Computed values

[harmonic transition-state theory on optB88-vdW//rev-vdW-DF2] the reaction HCHO* → CH2* + O* on Ir(111) precovered with 2.5 Me-amd per nm², 1.61 nm² cell, Me-amd: N,N'-dimethylacetamidinate (remark: the same calculation in rev-vdW-DF2 missed its lab check on clean surfaces' barriers; any barrier to entering the layer is left out): decadic logarithm of the reactive sticking coefficient at 300 °C in the absence of blocking by the layer = -3.9
[RPBE on r²SCAN geometries] Ta4N5 (space group I4/m), Mn migration by the interstitial mechanism (remark: not checked against measurements): activation energy for migration in three dimensions = 4.27 eV, solution energy at the highest saddle point, relative to bulk Mn = 6.10 eV
[r²SCAN+rVV10] antipolar Pbca phase of HfO2 with La substituted on 12.5% of the cation sites and 3.12% of the O sites vacant for charge compensation, clamped to the polar phase's (111) plane at 0% biaxial strain, in its own lowest orientation, one quasi-random Hf28La4O62 cell: average volume per cation = 34.38 Å³, mean in-plane stress (tensile positive) = 0.7 GPa
[r²SCAN+rVV10 on r²SCAN geometries] BAs (space group #216), cleavage along the (111) plane, cut between atomic planes 2.07 Å apart, with B outermost on one side and As on the other, reconstructed in a cell of 3.38 × 5.86 Å (remark: not checked against measurements; may depend on the slab's thickness): relaxed work of separation W_sep for the lowest-energy structure found with r2SCAN (both surfaces combined) = 3.88 J/m^2